Simulation summary

Q: What does HISS give for Ga5NAs4(100) (space group Imm2, #44) (film 7.7 angstroms in thickness)?
A: The theoretical lowest direct band-gap energy E_dir is 2.355 eV.

Task: estimate the PBEsol result for Ni substituting for Cr in Mo2CrMn3 (space group R-3m) (1 in 4).
Answer: substitution energy E_sub -0.08 eV

Task: estimate the SevenNet-0 (machine-learned potential) result for a neutral yttrium-on-indium antisite defect (YIn) in In3Au2PtY3 (space group P31m, #157) (27-atom cell, μ_i = μ_i(pure element)).
Answer: defect formation enthalpy ΔH_f 0.10 eV

Task: estimate the r2SCAN result for substitutional palladium on the nickel site (PdNi) (site 2 of 3) in Ni5Fe3 (space group Cmmm, #65) (1 in every 20 substituted) (remark: doubtful: it includes the strain energy of another functional's geometry).
Answer: substitution energy E_sub 0.20 eV

Task: estimate the HSE06 result for Ga substituting for Si in Cu7Si (space group Fm-3m) (1 in 4).
Answer: DOS within ~0.4 eV of E_F 0.200 states/eV per atom

Q: What does vdW-DF-C09 give for substitutional cadmium on the gold site (CdAu) in AuTa4SiC2 (space group P-6m2, #187) (1 in every 4 substituted) (remark: doubtful: it includes the strain energy of another functional's geometry)?
A: The substitution energy E_sub is 0.49 eV.

Task: estimate the r2SCAN result for a neutral tellurium-site vacancy (VTe) (site 3 of 4) in Hg3Cd4Se3Te4 (space group Cm, #8) (42-atom cell, μ_i = μ_i(pure element)).
Answer: defect formation enthalpy ΔH_f 1.36 eV

Q: What does SevenNet-l3i5 (machine-learned potential) give for a neutral zirconium-site vacancy (VZr) (site 3 of 3) in Zr3S4Te2 (space group P3m1, #156) (36-atom cell, μ_i = μ_i(pure element)) (remark: doubtful: it includes the strain energy of another functional's geometry)?
A: The defect formation enthalpy ΔH_f is 4.22 eV.

Q: What does r2SCAN give for Al2Cu3Ag(11-20) (space group P3m1, #156) (film 5.5 angstroms in thickness) (remark: doubtful: the cells may differ in a second way, such as a distortion that only some of them made, so their differences needn't come from the stated change)?
A: The electron work function is 4.27 eV.

Q: What does PBEsol give for U3O8(100) (space group Cmmm, #65) (film 3.5 angstroms in thickness) (remark: doubtful)?
A: The DOS within ~0.2 eV of E_F is 1.225 states/eV per atom and the spin polarization near E_F is 97.26 %.

Task: estimate the r2SCAN+D3(BJ)-ATM result for Sb substituting for Te (site 1 of 3) in TiPt2Se3Te3 (space group P3m1) (1 in 12).
Answer: substitution energy E_sub 0.21 eV

Q: What does r2SCAN give for substitutional cadmium on the copper site (CdCu) in Cu2AuPd5 (space group I4/mmm, #139) (Cd doping level: 25%)?
A: The DOS within ~0.4 eV of E_F is 0.764 states/eV per atom.

Q: What does HSE06 give for Nb6InS8 (space group P3)?
A: The DOS within ~0.4 eV of E_F is 0.173 states/eV per atom, the G_VRH is 68.33 GPa, the Young's modulus (Voigt–Reuss–Hill average) is 167.9 GPa, the C11 is 169.5 GPa, the C12 is 54.94 GPa and the C13 is 60.37 GPa.

Q: What does SOGGA give for IrCr5(110) (space group P4/mmm, #123) (film 6.0 angstroms in thickness) (remark: doubtful: it includes the strain energy of another functional's geometry)?
A: The specific surface energy is 3.53 J/m².

Task: estimate the WC result for substitutional zinc on the gallium site (ZnGa) (site 2 of 3) in Ga6InP7 (space group P1, #1) (1 in every 12 substituted) (remark: doubtful: it includes the strain energy of another functional's geometry).
Answer: substitution energy E_sub 0.83 eV

Task: estimate the r2SCAN result for FeHf2N2 (space group I4/mmm, #139).
Answer: average volume per atom 11.7 A^3/atom

Task: estimate the HISS result for NiMg2O3(11-20) (space group P-3m1, #164) (film 8.9 angstroms in thickness).
Answer: maximum site-projected spin moment 1.757 μ_B

Task: estimate the r2SCAN result for a neutral scandium-site vacancy (VSc) (14-fold site) in ordered Sc4.5Al1.5N (space group P-3m1, #164) (28-site supercell).
Answer: DOS within ~0.4 eV of E_F 0.703 states/eV per atom

Q: What does r2SCAN+rVV10 give for substitutional phosphorus on the selenium site (PSe) (site 4 of 4) in ReW3Se8 (space group Imm2, #44) (1 in every 16 substituted)?
A: The substitution energy E_sub is 0.00 eV.

Task: estimate the rev-vdW-DF2 result for In2Sr6NF (space group Fm-3m, #225) (remark: doubtful).
Answer: DOS within ~0.4 eV of E_F 0.642 states/eV per atom

Task: estimate the HSE06 result for SrSbO2Cl(010) (space group P21/m, #11) (film 4.2 angstroms in thickness).
Answer: theoretical electronic band gap 3.93 eV

Task: estimate the HSE06 result for Zn2Pt3V(110) (space group P4/mmm, #123) (film 7.8 angstroms in thickness).
Answer: theoretical electronic band gap 0.00 eV

Q: What does WC give for a (100) slab of BiAu2Pd2 (roughly 14 angstroms thick, using the ordered phase's crystallographic axes)?
A: The theoretical electronic band gap is 0.00 eV.

Q: What does r2SCAN give for ordered Al0.5Ga0.5PS3Se (space group P1, #1)?
A: The mean Ga–neighbor distance (4 nearest neighbors) is 2.330 Å.

Q: What does r2SCAN give for a neutral Ga-on-Co antisite in BaCo2Ga9 (space group P6/mmm) (24-atom cell)?
A: The DOS within ~0.4 eV of E_F is 0.327 states/eV per atom.

Q: What does r2SCAN+SOC give for substitutional ruthenium on the niobium site (RuNb) in A15 PtNb3 (space group Pm-3n, #223) (1 in every 24 substituted) (remark: doubtful: it includes the strain energy of another functional's geometry)?
A: The substitution energy E_sub is 0.06 eV.

Task: estimate the r2SCAN result for a neutral selenium-site vacancy (VSe) in Al2SSe2 (space group Imm2, #44) (45-atom cell, μ_i = μ_i(pure element)).
Answer: defect formation enthalpy ΔH_f 3.99 eV

Task: estimate the PBEsol result for substitutional hydrogen on the oxygen site (HO) (4-fold site) in fergusonite NbGdO4 (H doping level: 6.25%).
Answer: lattice parameter a 7.026 Å, unit-cell parameter b 11.03 Å, lattice parameter c 5.069 Å, mean separation between the doped site and its nearest neighbour (NN) 1.910 Å and per-atom volume change ΔV/V_0 -0.068 %

Q: What does r2SCAN-L give for a neutral S vacancy (site 2 of 5) in Ga8Se3S5 (space group P3m1) (48-atom cell, from the pure elements) (remark: doubtful: it includes the strain energy of another functional's geometry)?
A: The defect formation enthalpy ΔH_f is 3.23 eV.

Task: estimate the LDA result for the (110) surface of Rb2PbO3 (space group Pnma) (7.9 Å film).
Answer: ionization potential 4.54 eV

Q: What does LDA give for substitutional arsenic on the selenium site (AsSe) (site 2 of 2) in MgCa2Se3 (space group Immm, #71) (1 in every 15 substituted) (remark: doubtful: the moment doesn't fit the electron count, so bands are partly filled on this k-mesh)?
A: The total magnetic moment per cell is 0.850 μ_B and the maximum site-projected spin moment is 0.215 μ_B.

Task: estimate the mBEEF result for ordered FeTe0.5Se0.5S (space group Pm, #6).
Answer: alloy formation enthalpy from the P2/m parent compounds FeSeS and FeTeS 18.75 meV per atom